Calculated properties

At the r2SCAN+rVV10 level, Sr2HfPt4Ge3 [C222] shows an electronic DOS in a window of about ±0.4 eV centered on the Fermi energy of 0.548 states/eV per atom.
At the HSE06 hybrid DFT level, a neutral Ta vacancy defect (8-fold site) in Ta8W [I4/mmm] (27-atom cell) shows an electronic DOS in a window of about ±0.4 eV centered on the Fermi energy of 0.946 states/eV per atom.
According to TPSS, Sr2Pd2SiGe5 [Amm2] has an electronic DOS in a window of about ±0.4 eV centered on the Fermi energy of 0.345 states/eV per atom.
At the HSE06+D3(BJ) level, As substituting for S (next to 1 Hf and 2 Ta) in HfTa2Pt2S10 [P-1] (1 in 20) shows an electronic DOS in a window of about ±0.4 eV centered on the Fermi energy of 0.201 states/eV per atom.
According to DFT (PBEsol), neutral antisite Cu on the Ni sublattice (site 1 of 3) in CoNi3Cu2Al6 [Amm2] (24-atom cell) has an electronic DOS in a window of about ±0.4 eV centered on the Fermi energy of 0.367 states/eV per atom and a spin polarization near the Fermi level of -0.88 %.
According to HSE06 hybrid DFT, neutral antisite C on the Si sublattice (site 1 of 3) in Hf2WSi3C6 [P3m1] (36-atom cell) has an electronic DOS in a window of about ±0.4 eV centered on the Fermi energy of 0.133 states/eV per atom.
At the r2SCAN meta-GGA level, SrMg5 [P6/mmm] shows an electronic DOS in a window of about ±0.4 eV centered on the Fermi energy of 0.545 states/eV per atom.
At the vdW-DF2 level, CaYRhPd [F-43m] shows an electronic DOS in a window of about ±0.4 eV centered on the Fermi energy of 0.458 states/eV per atom.
At the HSEsol level, Sc2IrCu [Fm-3m] shows an electronic DOS in a window of about ±0.4 eV centered on the Fermi energy of 0.461 states/eV per atom.
According to r2SCAN meta-GGA, neutral antisite In on the Ag sublattice (site 2 of 5) in Ag14InSn [P4/mmm] (32-atom cell) has an electronic DOS in a window of about ±0.4 eV centered on the Fermi energy of 0.288 states/eV per atom.
At the HSE06 hybrid DFT level, a neutral Au vacancy defect (site 1 of 4) in Pt2PdAu9 [P4/mmm] (24-atom cell) shows an electronic DOS in a window of about ±0.4 eV centered on the Fermi energy of 0.290 states/eV per atom.
At the optB88-vdW level, As at the Sb position in Sr4SbP2 [I-42d] (1 in 4) shows an electronic DOS in a window of about ±0.4 eV centered on the Fermi energy of 0.810 states/eV per atom.
According to DFT (PBEsol), LuCu6O8 [Fm-3m] has an electronic DOS in a window of about ±0.4 eV centered on the Fermi energy of 0.450 states/eV per atom, a VRH shear modulus G of 39.77 GPa, an E_Hill of 109.4 GPa, an elastic constant C11 of 195.3 GPa, an elastic constant C12 of 121.8 GPa and an elastic constant C44 of 41.95 GPa.
According to DFT-LDA, neutral antisite Sb on the Zr sublattice (5-fold site) in Zr5Sb3 [P63/mcm] (48-atom cell) has an electronic DOS in a window of about ±0.4 eV centered on the Fermi energy of 0.725 states/eV per atom.
According to r2SCAN meta-GGA, Li at the Al position in theta-Al2Cu [I4/mcm] (3.12% Li) has an electronic DOS in a window of about ±0.4 eV centered on the Fermi energy of 0.311 states/eV per atom.
According to r2SCAN meta-GGA, Mn at the Fe position (site 2 of 2) in CaFe2BiO6 [R3] (12.5% Mn) has an electronic DOS in a window of about ±0.4 eV centered on the Fermi energy of 0.140 states/eV per atom, a spin polarization near the Fermi level of 44.20 %, a total magnetization of the cell of 35 μ_B and a maximum local spin moment of 3.753 μ_B.